| compound | symmetry | case | theory | remark | result |
|---|---|---|---|---|---|
| cubic RhCoZnGa | F-43m | neutral Rh-on-Co antisite defect (Rh_Co), 32-atom cell, μ_i = μ_i(pure element) | DFT-PBEsol | - | defect formation enthalpy ΔH_f -0.88 eV |
| hexagonal Mg3Ir2RhGa3(10-10) slab | P-62m | 18.8 Å thick film | MS1 | doubtful: it includes the strain energy of another functional's geometry | specific surface energy 1.71 J/m2 |
| trigonal Mn9SiGe2 | P-3m1 | - | r²SCAN+rVV10 | - | volume per atom 13.1 Å³/atom |
| hexagonal KCuS | P63/mmc | neutral S vacancy defect (Vac_S), 24-atom simulation cell | hybrid DFT (HSE06) | - | calculated widest DOS gap near the Fermi level E_F 1.888 eV; calculated HOMO-LUMO gap 1.888 eV |
| Ti2W | P21/m | - | EAM (force field) | - | volume per atom 17.2 Å³/atom |
| hexagonal Mg2Ni3In3 | P63/mcm | - | hybrid DFT (HSE06) | - | mean density of states in a window of roughly ±0.4 eV centred on E_F 0.265 states/eV per atom |
| trigonal sodium hexafluorostannate(IV) (Na2SnF6) | P-31m | O substituting for F (O_F), 1 out of 36 | hybrid DFT (HSE06) | - | energy of substitution 3.73 eV |
| tetragonal LiAgSc2Se4 | I-4 | - | hybrid DFT (HSE06) | - | conduction-band effective mass 0.99 m_0 |
| rhombohedral Mg4Au3As | R-3m | - | DFT-PBEsol | - | formation energy -0.51 eV/atom |
| LaYSbO2 | I4mm | (100) surface, 3.9 Å film | DFT (r2SCAN) | - | mean nearest-neighbor separation 2.400 angstrom; film thickness (nucleus to nucleus) 3.603 angstrom; min. internuclear distance 2.130 angstrom |
| orthorhombic Ta3Nb2Au | Cmmm | - | DFT (r2SCAN) | - | volume per atom 17.7 Å³/atom |
| tetragonal PtCu3 | I4/mmm | - | DFT (r2SCAN) | - | length of lattice vector a 3.729 angstrom; cell parameter along the c axis 7.205 angstrom; density 12.78 g cm⁻³; mean nearest-neighbor separation 2.593 angstrom; min. internuclear distance 2.593 angstrom |